Simulation summary

## Cu2BaO4 (C2/m)
r²SCAN+U results
average linear thermal expansion coefficient at room temperature from r2SCAN+U in the full quasi-harmonic approximation: 12.3 10⁻⁶/K
proportion of the positive part of the thermal expansion coefficient α at room temperature cancelled by phonons with Grüneisen parameter γ < 0, from r2SCAN with a Hubbard U correction: 0.00 %
minimum directional thermal expansion coefficient at room temperature (r2SCAN+U): 0.5 10⁻⁶/K
largest principal coefficient of thermal expansion α_max at room temperature from r2SCAN+U: 21.5 10⁻⁶/K